{"compound": "RbAg2AuS2", "space_group": "C2/m", "method": "r2SCAN meta-GGA", "hole mass (harmonic mean over directions) [m_e]": 0.562}
{"compound": "CsKScBiSe4", "space_group": "P2/m, monoclinic", "method": "LMBJ", "hole mass (harmonic mean over directions) [m_e]": 0.870}